[DFT-r2SCAN] Ti₅Si₃ (pentatitanium trisilicide) (space group P6₃/mcm, #193), H at a vacancy trap on the Ti sublattice, minimum-energy V_Ti site, H neighbors: 5 Ti: nearest H–Ti separation = 2.02 angstrom, distance from H to the nearest occupied ideal Ti lattice site = 2.02 angstrom, distance from H to the nearest Ti vacancy = 2.5 angstrom